First-principles data

According to r2SCAN, an O atom (bonded to 1 In and 3 Zn; 3.04 Å from the defect) at an O vacancy (charge +2; the missing O was bonded to 1 Ga and 2 Zn; nearest metals Ga at 2.5 Å, Zn at 2.8 Å, Zn at 2.9 Å, In at 3.0 Å and Ga at 3.7 Å) in InGaZnO4 (amorphous, low density, 4.75 g/cm³) (remark: such values missed their lab check; a learned potential made the glass) has an oxygen-17 quadrupolar coupling C_Q of -2.61 MHz and a η (EFG) of 0.50.
At the r²SCAN+rVV10 level, the reaction GeH4 → GeH3* + H* (with the H going to the surface's O, opening one of the surface's Si-O bonds) on non-crystalline SiO2 with 4.1 surface OH groups per square nanometer (1.45 nm² cell) (remark: one patch of a glass that a learned potential made; the reference surface relaxed to a lower form; the slab has a lower form) shows a H–O bond length of the newly formed bond in the product of 0.97 Å and a Ge–Si bond length of the newly formed bond in the product of 2.37 Å.